Simulation summary

With r²SCAN, we obtain for Ga₃Ge₂PtSc₂Y in Amm2, #38 an E_form of -0.86 eV atom⁻¹.

Calculations on RbK₂AgF₆ (rubidium potassium silver fluoride) in P2₁/c, #14 with r²SCAN yield an E_form of -2.32 eV atom⁻¹.